Calculated properties

Q: What does r2SCAN+rVV10 give for La<sub>4</sub>Rh<sub>2</sub>I [R-3m]?
A: The N(E<sub>F</sub>) is 0.84 per eV per atom.

Q: What does r2SCAN give for LaRhIrP2 [P4/nmm]?
A: The N(E<sub>F</sub>) is 0.49 per eV per atom.